First-principles data

CsRb3InHf2ZrSbO12 (P1); DFT-PBEsol; ρ: 5.86 g/cm³; energy above the lowest-energy combination of other phases: 53 meV atom⁻¹
Cs2Ta2Te3S3 (P2221); r2SCAN+rVV10; ρ: 5.82 g/cm³; energy above the lowest-energy combination of other phases: 67 meV atom⁻¹; cohesive energy per atom: 4.55 eV/atom; density of states at the Fermi level: 0.14 per eV per atom
Li3Ta5V3Fe3Co5Si8 (R3m); DFT-r2SCAN; ρ: 8.35 g/cm³; energy above the lowest-energy combination of other phases: 105 meV atom⁻¹; cohesive energy per atom: 5.38 eV/atom
Ca3Bi2Sc3S4 (P-3m1); DFT-r2SCAN; ρ: 4.75 g/cm³; energy above the lowest-energy combination of other phases: 58 meV atom⁻¹; cohesive energy per atom: 4.70 eV/atom; density of states at the Fermi level: 0.26 per eV per atom
Zr27O11 (P321); DFT-r2SCAN; ρ: 6.77 g/cm³; energy above the lowest-energy combination of other phases: 86 meV atom⁻¹; cohesive energy per atom: 6.52 eV/atom; density of states at the Fermi level: 0.45 per eV per atom
Sr3BeO4 (Pbcm); r2SCAN+rVV10; ρ: 4.82 g/cm³; energy above the lowest-energy combination of other phases: 47 meV atom⁻¹; cohesive energy per atom: 5.63 eV/atom
MnV2O7 (R-3); r2SCAN+U; ρ: 2.94 g/cm³; energy above the lowest-energy combination of other phases: 10 meV atom⁻¹
stannite Cu2BeSnS4; DFT-r2SCAN; ρ: 4.34 g/cm³; energy above the lowest-energy combination of other phases: 26 meV atom⁻¹; cohesive energy per atom: 3.93 eV/atom